Calculated properties

Ru12Nb3Ta (space group Im-3m) by revTPSS (remark: doubtful: it includes the strain energy of another functional's geometry) -> E_mix (ref. NbRu3 and TaRu3, both Pm-3m) -0.633 meV per atom